Within r²SCAN, Au₉Pd₃Sr [C2/m, no. 12] is found to have a nearest neighbours (Pd–Au) of 2.70 Å, a nearest neighbours (Au–Au) of 2.72 Å and a nearest neighbours (Sr–Au) of 3.20 Å. Within r2SCAN+U, Co₅O₁₅Sr₆ [C2, no. 5] is found to have a nearest neighbours (Co–O) of 1.83 Å and a nearest neighbours (Sr–O) of 2.46 Å. Nb2Ni3Si [R-3m] was studied in r²SCAN, where its nearest neighbours (Ni–Si) equals 2.37 Å and its nearest neighbours (Nb–Ni) equals 2.78 Å. Within r²SCAN, CaIr₂P [I4₁/amd, no. 141] is found to have a nearest neighbours (Ir–P) of 2.23 Å and a nearest neighbours (Ca–Ir) of 2.99 Å. Within r²SCAN, FeNi₂Pt₃ [Cmmm, no. 65] is found to have a nearest neighbours (Fe–Pt) of 2.61 Å and a nearest neighbours (Ni–Pt) of 2.61 Å. Within r2SCAN+rVV10, BrINa [C2/m, no. 12] is found to have a nearest neighbours (I–I) of 2.74 Å and a nearest neighbours (Na–Br) of 2.96 Å. Within r²SCAN, Au₂CaGa₂Mg₂ [R-3m, no. 166] is found to have a nearest neighbours (Au–Ga) of 2.59 Å, a nearest neighbours (Mg–Au) of 2.82 Å and a nearest neighbours (Ca–Ga) of 3.22 Å. Within r2SCAN+rVV10, C₁₈H₂₂N₈O₂S₂ [P-1, no. 2] is found to have a nearest neighbours (C–H) of 1.08 Å, a nearest neighbours (C–O) of 1.22 Å, a nearest neighbours (C–N) of 1.31 Å, a nearest neighbours (C–C) of 1.40 Å and a nearest neighbours (C–S) of 1.75 Å.